Calculated properties

At the r2SCAN level, Ag2Ga2SeS3 [C2] shows a logarithmic mean energy of the phonons that couple with 0.1 holes per atom in r2SCAN of 10.9 meV.